monoclinic HfO2(001) on amorphous SiO2, Hf atom (bonded to 5 O at 1.97 to 2.17 Å; 2.3 Å from the defect's centre; 1.2 Å into the monoclinic HfO2 from the interface) at an O vacancy (charge +2; 0.5 Å into the monoclinic HfO2 from the interface) in a stack | PBEsol ΔSCF on HSE06 geometries (remark: atoms' shifts narrowly missed their lab check; one small model of the interface; atoms move off their sites; the frozen core made Hf's shifts 21% too large in test molecules) | defect-induced shift in the Hf 4f binding energy of the same atom: 0.70 eV | Hf 4f binding-energy shift excluding final-state screening, vs. the same atom with no defect: 0.72 eV | final-state (screening) contribution to the Hf 4f binding energy shift relative to the same atom in the defect-free structure: -0.02 eV
monoclinic HfO$_{2}$ (space group P2$_{1}$/c, no. 14), $\mathrm{As_{Hf}}$ defect, charge +1, atom: Hf with 7 O at 2.03 to 2.28 Å, 3.8 Å from the defect | PBEsol ΔSCF on r²SCAN geometries (remark: such values missed their lab check, which had only other elements; the frozen core may make Hf's shifts 10 to 20% too large) | Hf 4f BE shift vs. pristine crystal: 0.46 eV
HfZrO4 (space group Pc), Si on Hf's site next to interstitial O, polar orthorhombic phase, Hf and Zr in alternate (001) planes, charge -2, on the O site with 2 Hf at 2.04 to 2.13 Å and 1 Zr at 2.17 Å and the O site with 2 Zr at 2.03 to 2.16 Å and 1 Hf at 2.13 Å, atom: Hf with 8 O at 2.05 to 2.34 Å, 2.2 Å from the defect | PBEsol ΔSCF on r²SCAN geometries (remark: such values missed their lab check, which had only other elements; the frozen core may make Hf's shifts 10 to 20% too large) | Hf 4f BE shift vs. pristine crystal: -0.43 eV
monoclinic HfO2(010) between TiN(001) electrodes with 7.5 more O per nm², Hf atom (bonded to 6 O at 1.96 to 2.23 Å; 3.0 Å into the monoclinic HfO2(010) from the electrode's outer plane) in a stack | r²SCAN ΔSCF (remark: atoms' shifts narrowly missed their lab check; one small model of the interface; the shift's zero is unsure by a few tenths of an eV; the frozen core made Hf's shifts 21% too large in test molecules) | Hf 4f CLS vs. mean BE in m-HfO$_{2}$(010) at 3–5.5 Å from the metal: -0.20 eV